First-principles data

HSEsol run on MgCd3SeTe3 [R3m], neutral antisite Se on the Te sublattice (site 1 of 3), 32-atom host supercell finished: computed widest gap near the Fermi level = 1.403 eV, computed gap between filled and empty levels = 1.403 eV
r2SCAN meta-GGA run on Ta3NbCo8 [Imm2] (remark: doubtful) finished: volume = 13 Å³ per atom
rev-vdW-DF2 run on Zr2O2TeS [Imma] finished: volume = 18 Å³ per atom
RS-DDH run on Ni2SiO4 spinel, substitutional C impurity at the Ni site, 1-in-16 replacement finished: computed widest gap near the Fermi level = 3.326 eV, computed gap between filled and empty levels = 3.326 eV, net spin moment of the cell = 30 μB, largest spin moment on one atom = 1.726 μB
r²SCAN+SOC run on Nb4VGa3 [I4/mcm], (101) slab, t_film = 4.4 Å (remark: doubtful: it includes the strain energy of another functional's geometry) finished: surface energy = 2.1 J/m²
SevenNet-0 (machine-learned potential) run on Ti2MoGe6 [C222] finished: volume = 16 Å³ per atom
optB88-vdW run on Co3N [P6322], Sb substituting for Co, 1 in 18 (remark: doubtful: it includes the strain energy of another functional's geometry) finished: substitution energy = 2.0 eV
HSE06 hybrid DFT run on Cd3HgS2Te2 [R3m], substitutional Bi impurity at the Te site (next to 1 Cd and 3 Hg), 1-in-8 replacement (remark: doubtful) finished: net spin moment of the cell = 0.000 μB, largest spin moment on one atom = 0.000 μB
r2SCAN meta-GGA run on LiSnAs [R-3m], (10-11) slab, t_film = 14.4 Å (remark: doubtful: it includes the strain energy of another functional's geometry) finished: surface energy = 0.3 J/m²
PET-OMat-S (machine-learned potential) run on LaGa3 [P63/mmc], substitutional Pb impurity at the Ga site, 1-in-18 replacement finished: substitution energy = 0.6 eV
HSE03 run on Ca2Rh3P [R-3m], substitutional Ni impurity at the Rh site, 1-in-12 replacement finished: density of states within about 0.4 eV of the Fermi level = 0.374 states/eV per atom
DFT (PBEsol) run on TiAl5 [C2/m], substitutional Ge impurity at the Al site (site 1 of 3), 1-in-30 replacement finished: substitution energy = 0.0 eV
r²SCAN+SOC run on YAu2Ga2 [P4/nmm], (100) slab, t_film = 10.6 Å finished: computed band gap = 0.0 eV
DFT (PBEsol) run on Cr3Ni [Pm-3n], substitutional Pt impurity at the Ni site, 1-in-8 replacement finished: substitution energy = -0.3 eV
HSE06 hybrid DFT run on Ir5Rh4 [Immm], (001) slab, t_film = 11.4 Å (remark: doubtful: it includes the strain energy of another functional's geometry) finished: surface energy = 3.2 J/m²
DFT-LDA run on HgVO3 [P-1], two-dimensional crystal, 1 monolayer finished: ionization energy = 8.1 eV
HSE06 hybrid DFT run on RbK2SnSb3 [Cm] finished: computed smallest direct gap = 0.171 eV
r²SCAN+D3(BJ) run on In7GaTe3Se5 [P3m1], neutral vacancy on the In sublattice (site 1 of 7), 48-atom host supercell finished: computed gap between filled and empty levels = 0.000 eV
r²SCAN+D4 run on Ga4Al3N5P2 [Cm] finished: computed gap between filled and empty levels = 0.000 eV
MACE-MPA-0 (machine-learned potential) run on W2Pd3Pt3 [C222] finished: shear modulus (Hill average) = 106.8 GPa, Young's modulus (Hill average) = 282.2 GPa, highest zone-centre vibration of the computed cell = 208.9 cm⁻¹, energy of mixing from WPd3 and WPt3 in the I4/mmm structure = -18.61 meV/atom, Poisson's ratio (Hill average) = 0.321, longitudinal speed of sound in a polycrystal = 4.849 km/s
RS-DDH run on Li4SSe [P4/mmm] finished: computed widest gap near the Fermi level = 4.501 eV, computed gap between filled and empty levels = 4.501 eV
r2SCAN meta-GGA run on Sc2Pt7RhIn6 [Pm] finished: formation energy = -0.7 eV per atom
DFT (PBEsol) run on V4WIr5 [P4/mmm], (110) slab, t_film = 5.8 Å finished: work function = 4.9 eV
r²SCAN+rVV10 run on AgIn3As2S2 [P-4m2], substitutional Se impurity at the As site, 1-in-8 replacement finished: substitution energy = 0.1 eV
DFT-LDA run on ThSi2-type YSi2 [I41/amd] finished: density of states within about 0.4 eV of the Fermi level = 0.415 states/eV per atom
DFT (PBEsol) run on AgCdHgBSe4 [I-4] finished: elastic constant C44 = 24.46 GPa, highest zone-centre vibration of the computed cell = 550.5 cm⁻¹, energy of mixing from AgHg2BSe4 and AgCd2BSe4 in the I-4 structure = -2.181 meV/atom, Poisson's ratio (Hill average) = 0.362, longitudinal speed of sound in a polycrystal = 3.676 km/s, transverse speed of sound in a polycrystal = 1.707 km/s
r2SCAN meta-GGA run on MgCN2 [R-3m], Se substituting for N, 1 in 32 finished: substitution energy = 5.5 eV
BEEF-vdW run on Ba2Au2Sn [Immm], (100) slab, t_film = 9.5 Å (remark: doubtful: it includes the strain energy of another functional's geometry) finished: surface energy = 0.6 J/m²
DFT (PBEsol) run on Ag2GaAl6 [C2/m], neutral C interstitial, 27-atom simulation cell, with respect to the elemental phases finished: formation energy = 1.3 eV
HSE06 hybrid DFT run on PdAu2Zn6 [C2/m], (001) slab, t_film = 7.8 Å (remark: doubtful) finished: work function = 4.5 eV
DFT (PBEsol) run on FeBi2HfO6 [P21/c], (010) surface, 6.0 Å film finished: electron affinity = 3.8 eV
r2SCAN meta-GGA run on Zr4TiN5 [I4/m], neutral interstitial N, 30-atom simulation cell, with respect to the elemental phases finished: formation energy = 2.4 eV